Crystal & Symmetry & Functional & Calculated offset of the lowest direct gap above the band gap from the TASK meta-GGA [eV] \\
\hline
Mg2ZnTe3 & Cc & TASK & 0.00 \\
HgZn$_3$Se$_4$ (mercury zinc selenide) & #31 & TASK & 0.00 \\
Li2HfWO6 & Pc & TASK & 0.05 \\
inverse spinel magnesium gallate & #91 & TASK & 0.14 \\
BaMnF$_5$ (barium manganese fluoride) & #19 & TASK & 0.01 \\
Au9 N1 O11 Si2 & #1 & TASK & 0.05 \\
YAlSe$_3$ (yttrium aluminum selenide) & #6 & TASK & 0.07 \\
Ba$_3$AlSb$_3$ (barium aluminum antimonide) & #64 & TASK & 0.00 \\